First-principles data

DFT (PBEsol) predicts that B1 MgS (+1% uniaxial strain along [001]) has a longitudinal acoustic velocity (polycrystalline average) of 7.447 km s⁻¹, an aggregate shear-wave velocity VS of 4.492 km s⁻¹ and a Debye temperature (elastic) of 569.8 K. DFT (PBEsol) gives Mg₂Ag₂SbAs (space group P-4m2) a longitudinal acoustic velocity (polycrystalline average) of 3.889 km s⁻¹, an aggregate shear-wave velocity VS of 1.575 km s⁻¹ and a Debye temperature (elastic) of 191.8 K.